PBEsol predicts that lithium gold iodide (Li$_{3}$AuI$_{4}$) (Amm2, orthorhombic) (keeping the Li$_{3}$AgI$_{4}$ lattice) has a theoretical minimum direct band gap of 1.579 eV.
PBEsol predicts that Ca2Y3ScO8 (Cm) has an average volume per atom of 13 Å³ per atom.
LDA predicts that zinc-blende mercury selenide ([110], [001] shear strain component = +2.4%) has a strain energy of 1.127 meV per atom and a tangential stress of 0.541 GPa.
PBEsol predicts that Co$_{5}$Ni intermetallic (Cmmm, orthorhombic) (uniaxial [100] strain of +1.6%) has a density of electronic states g(E) within roughly 0.2 eV on either side of the Fermi level of 1.104 states/eV per atom, a spin polarization near E$_{F}$ of -72.81 %, a largest local magnetic moment (spin contribution) of 1.687 μB, a strain energy of 1.547 meV per atom and a stress along the uniaxial loading direction (positive for tension) of 2.935 GPa.
PBEsol predicts that Mn$_{2}$Mo$_{3}$Pt$_{2}$Ni$_{3}$ intermetallic (P4/mmm, tetragonal) ((110) in-plane biaxial strain of -2%) has an average volume per atom of 13 Å³ per atom.
rev-vdW-DF2 gives Cd2Pb3Sn3S8 (Pmm2) (+1.5% uniaxial strain along [100]) a theoretical E$_{gap}$ of 0.0 eV.
r2SCAN+rVV10 gives YNiCu intermetallic (Pmma, orthorhombic) ((100) in-plane biaxial strain of +2%) an average volume per atom of 18 Å³ per atom.
HISS gives thallium iridium sulfide (TlIrS$_{2}$) (P6$_{3}$/mmc, hexagonal) a bulk modulus B$_{0}$ of 84 GPa.
N12 gives BaRhSO$_{6}$ (P312, trigonal) a magnetization M of 0.1 μ_B/atom.
PBEsol gives titanium vanadium sulfide (Ti$_{3}$VS$_{6}$) (R-3, rhombohedral) an average volume per atom of 17 Å³ per atom.
r²SCAN gives ruthenium gallium boride (Ru$_{3}$Ga$_{2}$B$_{2}$) (Cmmm, orthorhombic) (uniaxial [001] strain of +3.6%) a density of electronic states g(E) within roughly 0.2 eV on either side of the Fermi level of 0.506 states/eV per atom, a strain energy of 10.15 meV per atom and a stress along the uniaxial loading direction (positive for tension) of 5.412 GPa.
r²SCAN gives In$_{3}$PAs$_{2}$ (P-3m1, trigonal) a bulk modulus B$_{0}$ of 76 GPa.
HSE06 gives La2Si2O7 (C2/m) a theoretical minimum direct band gap of 6.347 eV.
r²SCAN predicts that nickel zinc oxide (NiZn$_{2}$O$_{4}$) (Imma, orthorhombic) ((010) biaxial strain, ε$_{∥}$ = -2.25%, ε$_{⊥}$ = 0) has a mean in-plane stress (negative in compression) of -10.28 GPa.
DD-r2SCANH predicts that C$_{7}$H$_{8}$S (P2$_{1}$, monoclinic) (P = 4 GPa) has a theoretical minimum direct band gap of 5.756 eV.
HSE06 predicts that hexagonal beryllium nitride ((0001) biaxial strain, ε$_{∥}$ = +3%, ε$_{⊥}$ = 0) has an electron effective mass m* of 0.34 mₑ.